Q: What does PBE0-D3(BJ) give for the gas-phase reaction AlMe2Cl(thf) → AlMe2Cl + THF (thf: tetrahydrofuran)?
A: The Al-O distance to the leaving ligand in the reactant is 1.950 Å, the total Wiberg-Mayer bond order to the leaving ligand is 0.36, the relaxed force constant of the bond that breaks is 114 N/m, the Bader charge on the leaving ligand in the reactant is 0.00 e and the electronic dissociation energy to unrelaxed fragments is 147 kJ/mol.

Q: What does PBE0-D3(BJ) give for the gas-phase reaction AlCl2(OSiMe3) → AlCl2 + OSiMe3?
A: The Al-O distance to the leaving ligand in the reactant is 1.658 Å, the total Wiberg-Mayer bond order to the leaving ligand is 0.81, the relaxed force constant of the bond that breaks is 466 N/m, the Bader charge on the leaving ligand in the reactant is -0.83 e and the electronic dissociation energy to unrelaxed fragments is 540 kJ/mol.